Computed values

We ran transition-state theory with Eckart tunneling on PW6B95-D3(BJ)//ωB97X-D3(BJ) on the gas-phase ligand exchange GaF3 + Si(CH3)3(N(CH3)2) → Ga(N(CH3)2)F2 + SiF(CH3)3 (remark: not checked against measurements; overstated, as the saddle lies below the reactants) and found that its log10 of the rate constant in cm³ molecule⁻¹ s⁻¹ (100 °C, high-pressure limit) is -9.5, its log10 of the rate constant in cm³ molecule⁻¹ s⁻¹ (200 °C, high-pressure limit) is -9.6, its log10 of the rate constant in cm³ molecule⁻¹ s⁻¹ (300 °C, high-pressure limit) is -10.1 and its log10 of the rate constant in cm³ molecule⁻¹ s⁻¹ (400 °C, high-pressure limit) is -10.8.
We ran transition-state theory with Eckart tunneling on r²SCAN-D4//ωB97X-D3(BJ) (ωB97X-V for some structures) on gas-phase ligand exchange between WH<sub>2</sub>(O)Cl<sub>2</sub> and SiH<sub>4</sub> to form WH<sub>3</sub>(O)Cl and SiH<sub>3</sub>Cl (remark: not checked against measurements) and found that its log10 of the rate constant in cm³ molecule⁻¹ s⁻¹ (100 °C, high-pressure limit) is -24.2, its log10 of the rate constant in cm³ molecule⁻¹ s⁻¹ (200 °C, high-pressure limit) is -21.9, its log10 of the rate constant in cm³ molecule⁻¹ s⁻¹ (300 °C, high-pressure limit) is -20.4 and its log10 of the rate constant in cm³ molecule⁻¹ s⁻¹ (400 °C, high-pressure limit) is -19.4.
We ran transition-state theory with Eckart tunneling on PW6B95-D3(BJ)//ωB97X-D3(BJ) on Sn(CH<sub>3</sub>)<sub>4</sub> + HCOOH → Sn(HCOO)(CH<sub>3</sub>)<sub>3</sub> + CH<sub>4</sub> (gas-phase protonolysis) (remark: the same calculation in ωB97M-V missed its lab check on rates) and found that its log10 of the rate constant in cm³ molecule⁻¹ s⁻¹ (100 °C, high-pressure limit) is -28.1, its log10 of the rate constant in cm³ molecule⁻¹ s⁻¹ (200 °C, high-pressure limit) is -25.2, its log10 of the rate constant in cm³ molecule⁻¹ s⁻¹ (300 °C, high-pressure limit) is -23.2 and its log10 of the rate constant in cm³ molecule⁻¹ s⁻¹ (400 °C, high-pressure limit) is -21.8.
We ran transition-state theory with Eckart tunneling on PW6B95-D3(BJ)//ωB97X-D3(BJ) (ωB97X-V for some structures) on the gas-phase protolysis Ni(dmap)2 + CH3OH → Ni(CH3O)(dmap) + Hdmap (Hdmap: 1-dimethylamino-2-propanol, dmap: 1-dimethylamino-2-propoxide) (remark: the same calculation in ωB97M-V missed its lab check on rates; in ωB97M-V at 300 °C it's limited by the products' separation, so only an upper bound; needs a change of spin, so may be far slower; another path, which needs no crossing of spins, may set the rate; overstated, as the saddle lies below the reactants) and found that its log10 of the rate constant in cm³ molecule⁻¹ s⁻¹ (100 °C, triplet path, high-pressure limit) is -17.4, its log10 of the rate constant in cm³ molecule⁻¹ s⁻¹ (200 °C, triplet path, high-pressure limit) is -14.9, its log10 of the rate constant in cm³ molecule⁻¹ s⁻¹ (300 °C, triplet path, high-pressure limit) is -13.3 and its log10 of the rate constant in cm³ molecule⁻¹ s⁻¹ (400 °C, triplet path, high-pressure limit) is -12.3.
When the gas-phase protolysis Pt(MeCp)(CH3)3 + CH3C(O)OH → Pt(CH3C(O)O)(CH3)3 + MeCpH (MeCpH: 1-methylcyclopentadiene) is calculated with transition-state theory with Eckart tunneling on PBE0-D3(BJ)//ωB97X-D3(BJ) (remark: the same calculation in ωB97M-V missed its lab check on rates; part of the path wasn't followed, so the barrier may be higher), the log10 of the rate constant in cm³ molecule⁻¹ s⁻¹ (100 °C, high-pressure limit) is -24.2, the log10 of the rate constant in cm³ molecule⁻¹ s⁻¹ (200 °C, high-pressure limit) is -22.4, the log10 of the rate constant in cm³ molecule⁻¹ s⁻¹ (300 °C, high-pressure limit) is -21.1 and the log10 of the rate constant in cm³ molecule⁻¹ s⁻¹ (400 °C, high-pressure limit) is -20.3.
When the bimolecular oxidative-addition reaction between CoH(PF<sub>3</sub>)<sub>3</sub>(g) and CH<sub>3</sub>CH<sub>2</sub>I(g) producing CoH(C<sub>2</sub>H<sub>5</sub>)I(PF<sub>3</sub>)<sub>3</sub>(g) is calculated with transition-state theory with Eckart tunneling on PBE0-D3(BJ)//ωB97X-D3(BJ) (remark: the same calculation in ωB97M-V missed its lab check on rates; may be far slower at low pressure; backside and radical paths weren't searched), the log10 of the rate constant in cm³ molecule⁻¹ s⁻¹ (100 °C, high-pressure limit) is -21.1, the log10 of the rate constant in cm³ molecule⁻¹ s⁻¹ (200 °C, high-pressure limit) is -20.0, the log10 of the rate constant in cm³ molecule⁻¹ s⁻¹ (300 °C, high-pressure limit) is -19.2 and the log10 of the rate constant in cm³ molecule⁻¹ s⁻¹ (400 °C, high-pressure limit) is -18.7.
We ran transition-state theory with Eckart tunneling on PW6B95-D3(BJ)//ωB97X-D3(BJ) on the gas-phase protolysis SiH(CH3)3 + CH3SH → SiH(CH3)2(SCH3) + CH4 (remark: the same calculation in ωB97M-V missed its lab check on rates) and found that its log10 of the rate constant in cm³ molecule⁻¹ s⁻¹ (100 °C, high-pressure limit) is -43.6, its log10 of the rate constant in cm³ molecule⁻¹ s⁻¹ (200 °C, high-pressure limit) is -37.5, its log10 of the rate constant in cm³ molecule⁻¹ s⁻¹ (300 °C, high-pressure limit) is -33.4 and its log10 of the rate constant in cm³ molecule⁻¹ s⁻¹ (400 °C, high-pressure limit) is -30.5.
We ran transition-state theory with Eckart tunneling on r²SCAN-D4//ωB97X-D3(BJ) on gas-phase ligand exchange between BBr<sub>3</sub> and AlI<sub>3</sub> to form BBr<sub>2</sub>I and AlBrI<sub>2</sub> (remark: not checked against measurements; overstated, as the saddle lies below the reactants) and found that its log10 of the rate constant in cm³ molecule⁻¹ s⁻¹ (100 °C, high-pressure limit) is -14.1, its log10 of the rate constant in cm³ molecule⁻¹ s⁻¹ (200 °C, high-pressure limit) is -14.5, its log10 of the rate constant in cm³ molecule⁻¹ s⁻¹ (300 °C, high-pressure limit) is -14.7 and its log10 of the rate constant in cm³ molecule⁻¹ s⁻¹ (400 °C, high-pressure limit) is -14.8.
We ran transition-state theory with Eckart tunneling on r²SCAN-D4//ωB97X-D3(BJ) on the gas-phase protolysis Sc(MeCp)3 + N2H4 → Sc(NH2NH)(MeCp)2 + MeCpH (MeCpH: 1-methylcyclopentadiene) (remark: the same calculation in ωB97M-V missed its lab check on rates) and found that its log10 of the rate constant in cm³ molecule⁻¹ s⁻¹ (100 °C, high-pressure limit) is -15.0, its log10 of the rate constant in cm³ molecule⁻¹ s⁻¹ (200 °C, high-pressure limit) is -15.0, its log10 of the rate constant in cm³ molecule⁻¹ s⁻¹ (300 °C, high-pressure limit) is -14.9 and its log10 of the rate constant in cm³ molecule⁻¹ s⁻¹ (400 °C, high-pressure limit) is -14.8.
We ran transition-state theory with Eckart tunneling on r²SCAN-D4//ωB97X-D3(BJ) on GeCl<sub>2</sub>F<sub>2</sub> + HF → GeClF<sub>3</sub> + HCl (gas-phase protonolysis) (remark: the same calculation in ωB97M-V missed its lab check on rates) and found that its log10 of the rate constant in cm³ molecule⁻¹ s⁻¹ (100 °C, high-pressure limit) is -23.7, its log10 of the rate constant in cm³ molecule⁻¹ s⁻¹ (200 °C, high-pressure limit) is -21.5, its log10 of the rate constant in cm³ molecule⁻¹ s⁻¹ (300 °C, high-pressure limit) is -20.0 and its log10 of the rate constant in cm³ molecule⁻¹ s⁻¹ (400 °C, high-pressure limit) is -18.9.
When the gas-phase abstraction Rh(EtCp)(CO)2 + H → Rh(cyclo[C(CH2CH2)CHCHCHCH])(CO)2 + H2 is calculated with transition-state theory with Eckart tunneling on ωB97M-V//ωB97X-D3(BJ) (remark: not checked against measurements), the log10 of the rate constant in cm³ molecule⁻¹ s⁻¹ (100 °C, high-pressure limit) is -16.4, the log10 of the rate constant in cm³ molecule⁻¹ s⁻¹ (200 °C, high-pressure limit) is -15.2, the log10 of the rate constant in cm³ molecule⁻¹ s⁻¹ (300 °C, high-pressure limit) is -14.4 and the log10 of the rate constant in cm³ molecule⁻¹ s⁻¹ (400 °C, high-pressure limit) is -13.8.
When the gas-phase abstraction Ni(EtCp)2 + CH3 → Ni(cyclo[C(CHCH3)CHCHCHCH])(EtCp) + CH4 is calculated with transition-state theory with Eckart tunneling on PBE0-D3(BJ)//ωB97X-D3(BJ) (remark: not checked against measurements; spin-contaminated; part of the path wasn't followed, so the barrier may be higher), the log10 of the rate constant in cm³ molecule⁻¹ s⁻¹ (100 °C, high-pressure limit) is -14.9, the log10 of the rate constant in cm³ molecule⁻¹ s⁻¹ (200 °C, high-pressure limit) is -14.6, the log10 of the rate constant in cm³ molecule⁻¹ s⁻¹ (300 °C, high-pressure limit) is -14.4 and the log10 of the rate constant in cm³ molecule⁻¹ s⁻¹ (400 °C, high-pressure limit) is -14.2.
When the gas-phase abstraction Ir(cod)Cp + OH → Ir(cyclo[CH2CH2CHCHCH2CHCHCH])Cp + H2O (cod: 1,5-cyclooctadiene) is calculated with transition-state theory with Eckart tunneling on PW6B95-D3(BJ)//ωB97X-D3(BJ) (remark: not checked against measurements; overstated, as the saddle lies below the reactants), the log10 of the rate constant in cm³ molecule⁻¹ s⁻¹ (100 °C, high-pressure limit) is -10.0, the log10 of the rate constant in cm³ molecule⁻¹ s⁻¹ (200 °C, high-pressure limit) is -10.6, the log10 of the rate constant in cm³ molecule⁻¹ s⁻¹ (300 °C, high-pressure limit) is -11.1 and the log10 of the rate constant in cm³ molecule⁻¹ s⁻¹ (400 °C, high-pressure limit) is -11.3.
When the gas-phase protolysis SiHCl2OH + H2O → SiCl2(OH)2 + H2 is calculated with transition-state theory with Eckart tunneling on PBE0-D3(BJ)//ωB97X-D3(BJ) (remark: the same calculation in ωB97M-V missed its lab check on rates), the log10 of the rate constant in cm³ molecule⁻¹ s⁻¹ (100 °C, high-pressure limit) is -30.9, the log10 of the rate constant in cm³ molecule⁻¹ s⁻¹ (200 °C, high-pressure limit) is -27.5, the log10 of the rate constant in cm³ molecule⁻¹ s⁻¹ (300 °C, high-pressure limit) is -25.1 and the log10 of the rate constant in cm³ molecule⁻¹ s⁻¹ (400 °C, high-pressure limit) is -23.4.
We ran transition-state theory with Eckart tunneling on r²SCAN-D4//ωB97X-D3(BJ) on Zn(C<sub>2</sub>H<sub>5</sub>)(OH) + H<sub>2</sub>O → Zn(OH)<sub>2</sub> + C<sub>2</sub>H<sub>6</sub> (gas-phase protonolysis) (remark: the same calculation in ωB97M-V missed its lab check on rates) and found that its log10 of the rate constant in cm³ molecule⁻¹ s⁻¹ (100 °C, high-pressure limit) is -23.3, its log10 of the rate constant in cm³ molecule⁻¹ s⁻¹ (200 °C, high-pressure limit) is -21.3, its log10 of the rate constant in cm³ molecule⁻¹ s⁻¹ (300 °C, high-pressure limit) is -19.9 and its log10 of the rate constant in cm³ molecule⁻¹ s⁻¹ (400 °C, high-pressure limit) is -18.9.
When gas-phase ligand exchange between GeCl<sub>4</sub> and SiF<sub>4</sub> to form GeCl<sub>3</sub>F and SiClF<sub>3</sub> is calculated with transition-state theory with Eckart tunneling on CCSD(T)//ωB97X-D3(BJ) (remark: not checked against measurements; its basis overbinds saddles with such heavy atoms, so the barrier is probably too low), the log10 of the rate constant in cm³ molecule⁻¹ s⁻¹ (100 °C, high-pressure limit) is -40.5, the log10 of the rate constant in cm³ molecule⁻¹ s⁻¹ (200 °C, high-pressure limit) is -34.9, the log10 of the rate constant in cm³ molecule⁻¹ s⁻¹ (300 °C, high-pressure limit) is -31.2 and the log10 of the rate constant in cm³ molecule⁻¹ s⁻¹ (400 °C, high-pressure limit) is -28.6.